Simulation summary

| compound | space group | system | functional | remark | specific surface energy [J/m2] | lab value |
|---|---|---|---|---|---|---|
| ordered Mg0.25Cd0.25Zn0.5Te (010) surface | No. 8 | film 4.4 angstroms in thickness | MACE-MPA-0 (machine-learned potential) | - | 0.2 | - |
| ZrNF | F-43m | (110) surface, 9.1 Å film | DFT (PBEsol) | - | 1.1 | - |
| CdSn2Te3 (10-10) surface | No. 164 | film 7.8 angstroms in thickness | PET-OMat-S (machine-learned potential) | - | 0.2 | - |
| TiTa2NbO8 (010) surface | No. 44 | film 3.4 angstroms in thickness | MACE-MPA-0 (machine-learned potential) | - | 1.1 | - |
| ordered Zr1.5Ti0.5N (010) surface | No. 38 | film 11.5 angstroms in thickness | DFT (PBE) | - | 2.1 | - |
| HfTa2C3 (001) surface | No. 63 | film 4.5 angstroms in thickness | DFT (PBEsol) | - | 2.0 | - |
| Fe3PtNi2 (100) surface | No. 12 | film 15.3 angstroms in thickness | EAM (force field) | - | 2.1 | - |
| monoclinic zirconium dioxide (010) surface | No. 14 | film 7.8 angstroms in thickness | rigid-ion Morse (force field) | - | 3.8 | ZrO2 (monoclinic, P21/c): mean surface energy 2.9 J/m² (surface enthalpy, hydrated surface, averaged over facets, calorimetry on nanoparticles) |
| ordered Hf0.5Zr0.5O2 (010) surface | No. 59 | film 5.4 angstroms in thickness | LAK | doubtful: it includes the strain energy of another functional's geometry | 1.9 | - |
| InNbO4 (indium niobate) | No. 13 | (001) surface, film 7.8 angstroms in thickness | PW91 | doubtful: it includes the strain energy of another functional's geometry | 1.3 | - |
| B2 MgLi | Pm-3m | (110) surface, 4.8 Å film | DFT (PBEsol) | - | 0.7 | - |
| Hf2TiCN2 (10-10) surface | No. 164 | film 11.0 angstroms in thickness | PET-OMat-S (machine-learned potential) | - | 2.6 | - |
| TiGeSi | C2/c | (001) surface, 4.4 Å film | DFT (PBE) | - | 1.5 | - |
| wurtzite cadmium telluride (10-10) surface | - | film 8.1 angstroms in thickness | MACE-MPA-0 (machine-learned potential) | - | 0.1 | - |
| Hf4ZrC2N3 (010) surface | No. 44 | film 6.9 angstroms in thickness | PET-OMat-S (machine-learned potential) | - | 1.4 | - |
| ilmenite-type zinc metatitanate (0001) surface | No. 148 | film 4.6 angstroms in thickness | DFT (PBEsol) | - | 0.7 | - |
| ilmenite-type nickel(II) titanate (0001) surface | - | film 4.6 angstroms in thickness | PET-OMat-S (machine-learned potential) | - | 1.8 | - |
| ordered FeTe0.5Se0.5 (11-20) surface | No. 166 | film 5.5 angstroms in thickness | PET-OMat-S (machine-learned potential) | - | 0.5 | - |
| TiSiC2 (11-20) surface | No. 160 | film 9.6 angstroms in thickness | DFT (PBE) | - | 1.9 | - |
| beta-tin silicon (001) surface | - | film 12.4 angstroms in thickness | DFT (PBEsol) | - | 1.2 | Si (Fd-3m): surface energy 1.24 J/m² (single crystal, solid-vapour) |
| TaVC2 (110) surface | No. 123 | film 4.4 angstroms in thickness | r2SCAN meta-GGA | - | 1.7 | - |
| PtSi2C2Sn (010) surface | No. 44 | film 6.5 angstroms in thickness | CHGNet 0.3.0 (machine-learned potential) | - | 1.2 | - |
| ordered ZrSi0.5Ge0.5 (100) surface | No. 31 | film 9.6 angstroms in thickness | r2SCAN+D3(BJ) | - | 2.0 | - |
| Mg2PdZn (110) surface | No. 123 | film 6.8 angstroms in thickness | DFT (PBE) | doubtful: it includes the strain energy of another functional's geometry | 0.9 | - |